Calculations on the reaction H(g) → H(surface) on initially clean Rh(100) after adsorption of 10.5 H atoms per nm² (lateral cell area of 1.15 nm²) with r²SCAN+rVV10 (remark: this method missed its lab check; its electronic state is in doubt; r2SCAN+rVV10's magnetism here may be an artefact) yield a mean reaction energy (from zero up to this coverage) of -2.96 eV.